{"formula": "bare tetragonal SrTiO3(001), TiO2-ended", "case": "ordered monolayer of the carboxylic acid C9H18O2 (R-COOH → RCOO* + H*, R = octyl, H* on a surface anion), Γ = 3.3 molecules nm⁻², 1/cell", "xc": "optB88-vdW on rev-vdW-DF2 geometries", "remark": "this kind of calculation missed its lab check; such changes were mostly too negative", "change in work function on coating (the step in the vacuum level, with no band bending) [eV]": -0.95}
{"formula": "hydroxylated (101) face of α-cristobalite SiO₂ with 4.9 OH nm⁻² present as single silanols", "case": "band of the scissor of OH2 bonded to La (one mode per cell) at the reacting site after the step La-O-H* + Hf(NMe2)4 → La-O-Hf(NMe2)3* + HNMe2 (earlier: LaCp3 binds at O-H and loses Cp as CpH, then H2O replaces the grafted group's Cp with OH, releasing CpH (twice)), 1.6 nm² surface cell", "xc": "rev-vdW-DF2", "remark": "not checked against measurements; other bonds also changed, which the equation doesn't show; the product may have lower forms", "infrared intensity (per cell, field normal to the surface) [km/mol]": 8.0}
{"formula": "the reaction CH3CH(CH3)NCHCNC(CH3)CH3* → CH3CH(CH2)NCHCNC(CH3)CH3* + H* on Co/Si-terminated CoSi2(110)", "xc": "harmonic transition-state theory on rev-vdW-DF2", "remark": "this method missed its lab check on barriers", "log10 of the forward rate constant in s⁻¹ (200 °C)": 3.9, "log10 of the forward rate constant in s⁻¹ (300 °C)": 5.3, "log10 of the forward rate constant in s⁻¹ (400 °C)": 6.4, "log10 of the backward rate constant in s⁻¹ (300 °C, per site at unit coverages)": 5.5}
{"formula": "a regular Si-O bond near the interface of nitrided SiO2 on Si(001)", "case": "0.9 Å into the amorphous SiO2 from interface 1, total charge 0, reaction: among the atoms of Si-O + HF, a step that breaks F-H and forms Si-F and O-H", "xc": "HSE06 + transition-state theory with a kT/h prefactor", "remark": "one path at one site in one model; a more direct path may be much lower; not checked against measurements", "log10 of the zero-point-corrected forward rate per second (at 125 °C)": -8.6, "log10 of the zero-point-corrected forward rate per second (at 400 °C)": 0.4, "log10 of the zero-point-corrected reverse rate per second (at 125 °C)": 5.5, "log10 of the zero-point-corrected reverse rate per second (at 400 °C)": 8.7}
{"formula": "the reaction cyclo[CCHCHCHCH]* + O* → cyclo[CCCHCHCH]* + OH* on Rh(100)", "xc": "RPBE//rev-vdW-DF2", "activation barrier from the separately adsorbed reactants [eV]": 1.17}
{"formula": "alpha-alumina", "case": "complex of an oxygen vacancy and a zinc-on-aluminum substitution, charge 0, spin 1/2, about C1 symmetry, nucleus: Al with 5 O at 1.80 to 1.96 Å, 3.33 Å from the atom with the most spin", "xc": "PBEsol on HSE06 geometries", "quadrupole coupling eQVzz/h of ²⁷Al [MHz]": 4.84, "net spin on the atom (in its Voronoi cell) [electrons]": 0.099}
{"formula": "zinc-blende gallium arsenide", "case": "oxygen-on-arsenic substitution, total magnetic moment 0 μB for q = +1 and 1 μB for q = 0", "xc": "DD-r2SCAN", "remark": "one charge is never the lowest (negative U); such barriers missed their lab check, and real ones can be far lower", "classical capture barrier from the configuration-coordinate curves (electron capture at charge +1) [eV]": 0.01, "Marcus capture barrier (electron capture at charge +1) [eV]": 0.00, "Marcus capture barrier (hole capture at charge 0) [eV]": 0.23}
{"formula": "perovskite BaTiO₃ supercell of 8 formula units with 1 Ba replaced by Bi and another 1 by Na", "case": "most stable configuration found, fully relaxed, monoclinic Cm, pseudocubic a ≤ b ≤ c", "xc": "PBEsol", "remark": "the same calculation in PBEsol on the r2SCAN+rVV10 structure missed its lab check; functionals give different space groups", "optical permittivity along a": 6.25, "optical permittivity along b": 6.25, "optical permittivity along c": 5.53}
{"formula": "unsupported ultrathin film of rutile-phase TiO₂ (P42/mnm) consisting of 6 cation planes parallel to (110)", "case": "p(2×1), clean surfaces, 2 substitutional Lu at Ti sites with 1 O vacancy per 38 Å² cell, dopants in the surface cation layer", "xc": "r2SCAN+rVV10", "remark": "not checked against measurements", "solution energy (taking up bixbyite Lu2O3 and giving off rutile TiO2) [eV per Lu]": 0.597, "change on doping in the vacuum-level step (face near the dopants minus far face) [eV]": -0.55}
{"formula": "extra Fe atom in OSG (SiCOH) in which one quarter of the bridges are CH₂", "case": "charge +1, Fermi level at the gap centre, ⟨lowest-energy site⟩ averaged over the simulation cells", "xc": "HSE06 on r2SCAN geometries", "remark": "not checked against measurements; the glass is a bond-switching model", "solution energy (against a free Fe atom) [eV]": -0.93}
{"formula": "β-Si3N4(0001) with 6.0 Cl and 6.0 NH per nm²", "case": "etch step (*N)2SiCl2 + HCl(g) → (*N)SiCl3 + *NH (HCl breaking the Si-N back bond; once the site has reacted with 1 HCl; the site also has a dative bond to *NH2), 1.50 nm² cell", "xc": "rev-vdW-DF2//r2SCAN+rVV10", "remark": "not checked against measurements", "adsorption energy before reaction (negative if bound) [eV]": -0.10}
{"formula": "formation of 2 NH₂* from N₂H₄* on Ru(0001) at a precoverage of 2.9 PF₃ nm⁻²", "case": "supercell area of 1.02 nm²", "xc": "rev-vdW-DF2", "remark": "not checked against measurements", "reaction energy (each species adsorbed separately) [eV]": -1.50}